Simulation summary

According to r2SCAN, Ti in the fcc-Cu Σ9(111)/(-1-15)[1-10] asymmetric tilt GB (Γ = 1/1.00 atoms/nm²) (remark: this method missed its lab check) has a solute segregation energy to the lowest-energy site from a substitutional site in bulk Cu (negative if bound) of -0.33 eV. According to RPBE, bismuth at the coincidence-lattice interface of copper (111) with the titanium-terminated (111) face of TiN (A = 0.66 nm² per solute, coincidence lattice of 4:3 surface meshes, azimuthal rotation 30°, TiN strained by -2.4% and -2.4%) (remark: not checked against measurements; an idealized interface, with no sites tried inside the TiN) has a solute segregation energy to the lowest-energy site from a substitutional site in bulk Cu (negative if bound) of -0.47 eV.